Simulation summary

Calculations on an O atom (of a hydroxyl; neighbours Zn at 2.08 Å (which has 4 O), In at 2.22 Å (6 O), In at 2.25 Å (6 O); H at 0.971 Å; 0.97 Å from the defect) at interstitial H (charge +1; as a hydroxyl; nearest metals In at 2.7 Å, Zn at 2.8 Å, In at 2.8 Å, In at 3.1 Å and In at 3.1 Å) in a-InGaZnO4 (cooling rate 270 K/ps) with r2SCAN with a full core hole (remark: such values missed their lab check; a learned potential made the glass; includes a lasting rearrangement of the glass) yield a shift in the O K-edge absorption threshold with respect to the same atom without the defect of 2.28 eV and a shift of the intensity-weighted mean energy of the O K-edge absorption vs. the same atom with the defect absent of 1.25 eV.